Calculated properties

Formula	Symmetry	System	measured	Functional	Result
ZrPt2Se6	C2/m	-	-	PET-MAD-S 1.6+D3(BJ) (machine-learned potential)	V/N 22 Å³ per atom
rutile NbO2	P4_2/mnm	-	-	r2SCAN+SOC	average DOS within approximately ±0.2 eV of the Fermi level 0.469 states/eV per atom; relative energy E_rel (reference: I41/a structure) 47.21 meV per atom
Y3Sc2Al2N7	I4/mmm	-	-	PET-OMat-S+D3(BJ) (machine-learned potential)	formation energy per atom -1.6 eV atom⁻¹
Ta2NbMo3	I4/mmm	biaxially strained by -2.25% in the (001) plane, cell otherwise fixed	-	DFT (PBEsol)	average DOS within approximately ±0.4 eV of the Fermi level 0.654 states/eV per atom; strain energy per atom 32.49 meV per atom; half-trace of the in-plane stress tensor (compression negative) -14.46 GPa
Mn2CoGe	F-43m	at a pressure of 8 GPa	-	DFT-LDA	V/N 11 Å³ per atom
cubic perovskite NaTaO3	-	-	NaTaO3 (perovskite, Pnma): band gap = 4.0 eV (approximate)	HISS	calculated minimum direct band gap 5.363 eV
Ga6AlInAs7Sb	Cm	-1% uniaxial strain along [001]	-	DFT (r2SCAN)	directional harmonic mean hole mass ⟨1/mh*⟩⁻¹ 0.148 m0; strain energy per atom 0.908 meV per atom; uniaxial stress (+ tensile, − compressive) -1.125 GPa
lonsdaleite (C)	P63/mmc	-	C (diamond, Fd-3m): smallest direct gap = 7.3 eV (298 K)	SCC-DFTB (tight binding)	calculated minimum direct band gap 6.643 eV